Computed values

Crystal, System, Theory, Remark, Binding energy Eb (energy released on pairing) for (Ba_Hf-Lu_Hf)^0 formed from Ba_Hf^+ + Lu_Hf^- [eV]
monoclinic HfO2, barium–lutetium defect pair (Ba_Hf–Lu_Hf), HSE, the host may rearrange around Ba_Hf–Lu_Hf(0); the host may rearrange around Ba_Hf(+1); a lower state of Ba_Hf(+1) may be missing, 0.44